Simulation summary

compound & system & theory & remark & result \\
\hline
RuAl(110)/Ba2TiO4(10-1) interface & - & r2SCAN+rVV10 & this method failed a lab check: work of separation & work of separation 1.43 J/m² \\
bilayer with MgAl2S4 on top of ZrS3 & - & HSE06 with r2SCAN's spin-orbit shift & - & computed lower sheet's gap 2.013 eV; computed upper sheet's gap 3.018 eV \\
Au(100)/1L-SnSe2 contact & - & r2SCAN+rVV10 & - & unrelaxed work of separation 0.985 J/m²; spacing 2.333 Å; work function of the contact 5.155 eV; change of vacuum level on adding the sheet -0.115 eV \\
Tl(0001)/TiO2(100) (P4_2/mnm) interface & - & r2SCAN+rVV10 & - & shortest distance across 2.55 Å; interface dipole -1.79 eV \\
Al0.0625Ga0.9375P0.8125Sb0.1875/Ge heterojunction, pseudomorphic on GaAs(110) & - & HSE06 + spin-orbit coupling & this method failed a lab check: barrier for electrons & electron barrier from the first layer into the second -0.235 eV \\
Cd(0001)/Gd2O3(110) interface & - & r2SCAN+rVV10 & this method failed a lab check: work of separation & work of separation 0.78 J/m² \\
Mg(OH)2(0001)/hexagonal Co(0001) interface & - & r2SCAN+rVV10 & an idealized interface; this method failed its lab check & inverse interface capacitance with frozen ions 0.7 m²/F; added equivalent oxide thickness with frozen ions 0.2 Å \\
palladium contact on GaAs, Pd(001)/GaAs(001), with tellurium on the arsenic site at the interface & at a coverage of 1.56 × 10¹⁴ atoms cm⁻² & DFT-HSE06 & a lone dopant may differ; an idealized interface; the same calculation in r2SCAN failed its lab check on Si and Ge & energy relative to the main interface site (in place of As, in the interior of GaAs) 1.23 eV; energy relative to the main interface site (in place of As, in the fourth atomic layer of GaAs) 0.39 eV; energy relative to the main interface site (in place of As, in the second atomic layer of GaAs) 0.00 eV \\
Fm-3m Ca(100) on Fd-3m MgRh2O4(100) & - & r2SCAN+rVV10 with HSE06 band edges & this method failed a lab check: a barrier's change between two metals on one substrate & electron barrier 1.95 eV; hole barrier 1.17 eV \\
interface between Fe3Ga and AlN(0001) & - & r2SCAN with HSE06 band edges & this method failed its lab check & electron barrier 2.48 eV; hole barrier 3.13 eV \\
crystalline CuW–a-HfSiO4 interface, with 7 interfacial O atoms per nm² & - & r2SCAN with HSE06 band edges & a learned potential made the glass; doubtful & hole barrier 3.498 eV \\
crystalline Hf3Ti on amorphous HfO2 with 4.5 O/nm² between them & - & DFT-r2SCAN & a learned potential made the glass & work function of the parted electrode 3.944 eV; unrelaxed work of separation 3.718 J/m² \\
interface between PdCu3 and CdSe(000-1) & - & DFT-r2SCAN & - & interface energy 0.76 J/m² \\
crystalline NbTi–a-HfO2 interface, with 2 interfacial O atoms per nm² & - & DFT-r2SCAN & a learned potential made the glass; this method failed its lab check & effective work function 3.636 eV \\
GaSb(110) on top of cubic CdSe(110), lattice match 2 & - & r2SCAN+rVV10 & this method missed its lab check & valence offset (film less substrate) 1.39 eV; conduction offset (film less substrate) 0.76 eV \\
a-Si0.9Al0.1O1.19N0.51/GaN heterojunction & - & dielectric-dependent PBE0 & a learned potential made the glass & computed insulator gap 7.108 eV \\